a-InGaZnO$_{4}$ (cooling rate 270 K/ps), Zn atom (bonded to 5 O; 3.86 Å from the defect) at an O vacancy holding one H (charge +1; as H on metal; the missing O was bonded to 2 In and 2 Zn; nearest metals Zn at 1.8 Å, Zn at 1.8 Å, In at 2.6 Å, In at 2.7 Å and Ga at 2.8 Å)
functional: LAK on r2SCAN geometries
remark: such values missed their lab check; a learned potential made the glass
⁶⁷Zn quadrupolar coupling constant C_Q: -18.1 MHz